DFT results

PBEsol run on zirconium cobalt phosphide ZrCo₂P₂, film, in (100) orientation,, ~7 Å thick, indexed on the ordered crystal's axes finished: magnetic moment per atom = 0.00 μB/atom
HSE06 run on chromium aluminum fluoride CrAlF₆ [R-3], (11-20) surface, 12.4 Å thick film finished: magnetic moment per atom = 0.38 μB/atom
PBEsol run on Mg-Mn-Pd compound Mg₂MnPd₃ [P-3m1], (10-10) surface, 11.4 Å thick film (remark: not the ground state) finished: magnetic moment per atom = 0.75 μB/atom
PBEsol run on strontium manganese fluoride SrMn₂F₆ [C2/m], (010) surface, 4.1 Å thick film (remark: not the ground state) finished: magnetic moment per atom = 1.11 μB/atom
HSE06 run on Mo-Co-Rh compound Mo₂CoRh₅ [Amm2] finished: magnetic moment per atom = 0.32 μB/atom
HSE06 run on Y2Ni6B, (111) film, about 9 Å thick (on the ordered crystal's own axes), with Er for the outermost Y finished: magnetic moment per atom = 0.36 μB/atom
PBEsol run on Mg-Nb-Co compound MgNbCo₂ [Fm-3m], (110) surface, 8.4 Å thick film finished: magnetic moment per atom = 0.00 μB/atom
HSE06 run on Fe-Ir-Co compound FeIrCo₄ [Pmmm], (110) surface, 6.2 Å thick film (remark: not the ground state) finished: magnetic moment per atom = 1.93 μB/atom